LDA predicts that copper-site cobalt (Co_Cu) in monoclinic ordered CuAlS₀.₅Se₁.₅ in C2 (12.5% Co-doped) has a net spin moment of the cell of 2 μB and a largest spin moment on one atom of 1.748 μB.

GAM predicts that nickel-site platinum (Pt_Ni) in cubic NiRh₃ in Pm3̄m (1 in every 8 substituted) (remark: doubtful) has a net spin moment of the cell of 21.3 μB.

r2SCAN gives tin-site cobalt (Co_Sn) in NaCl-type stannous selenide (1 in every 16 substituted) a net spin moment of the cell of 3 μB and a largest spin moment on one atom of 2.402 μB.

PBEsol gives selenium-site tin (Sn_Se) in chalcopyrite copper aluminum selenide (1 in every 16 substituted) (remark: doubtful) a net spin moment of the cell of 0.220 μB and a largest spin moment on one atom of 0.036 μB.

LDA predicts that selenium-site tungsten (W_Se) in cubic Rb₂SeCl₆ in Fm3̄m (1 in every 4 substituted) has a net spin moment of the cell of 2 μB and a largest spin moment on one atom of 1.518 μB.

r2SCAN predicts that fluorine-site oxygen (O_F) in rhombohedral PdSrF₆ in R3̄ (1 in every 24 substituted) has a net spin moment of the cell of 1 μB and a largest spin moment on one atom of 0.722 μB.

r2SCAN predicts that orthorhombic Co₅B₂P in Fmmm has a net spin moment of the cell of 23.26 μB and a largest spin moment on one atom of 1.328 μB.

r2SCAN gives silicon-site iron (Fe_Si) in wurtz-stannite CdCu₂SiS₄ (1 in every 4 substituted) a net spin moment of the cell of 4 μB and a largest spin moment on one atom of 3.488 μB.

mBEEF gives Na substituting for Lu in M'-LuTaO4 in P2/c (1 in 4) a net spin moment of the cell of 2 μB and a largest spin moment on one atom of 0.458 μB.

TM predicts that oxygen-site antimony (Sb_O) in orthorhombic disilicon dinitride oxide in Cmc2₁ (8.33% Sb-doped) has a net spin moment of the cell of 1 μB and a largest spin moment on one atom of 0.335 μB.

PBEsol predicts that copper-site palladium (Pd_Cu) in monoclinic TaCuSrS₄ in P2₁/m (1 in every 4 substituted) has a net spin moment of the cell of 1 μB and a largest spin moment on one atom of 0.372 μB.

r2SCAN+D3(BJ)-ATM gives zinc-site tantalum (Ta_Zn) in ilmenite-type zinc metasilicate in R3̄ (1 in every 8 substituted) a net spin moment of the cell of 3 μB and a largest spin moment on one atom of 1.261 μB.

AM05 predicts that tungsten-site gallium (Ga_W) in rhombohedral W₂Ba₃O₉ in R3̄c (1 in every 4 substituted) has a net spin moment of the cell of 3 μB and a largest spin moment on one atom of 0.602 μB.

HLE17 gives a neutral Hg vacancy in HgMnO3 in R-3 (40-atom cell) a net spin moment of the cell of 1.999 μB and a largest spin moment on one atom of 3.068 μB.

r2SCAN+rVV10 gives Hf substituting for W in scheelite-type BaWO4 in I41/a (1 in 4) a net spin moment of the cell of 2 μB and a largest spin moment on one atom of 0.673 μB.

r2SCAN predicts that indium-site tin (Sn_In) in cubic InRuBa₂O₆ in Fm3̄m (1 in every 4 substituted) (remark: not the ground state) has a net spin moment of the cell of 11.07 μB and a largest spin moment on one atom of 1.722 μB.